DFT results

At the PET-OMat-S (machine-learned potential) level, SrPdCu4 [P-6m2] (remark: without LO-TO splitting) shows a highest Γ-point phonon frequency of 230 cm⁻¹.

At the hybrid DFT (HSE06) level, CaCd2Zn2Te5 [R3m] (-0.75% strain applied along the [0001] axis) shows a theoretical VBM–CBM gap of 1.58 eV.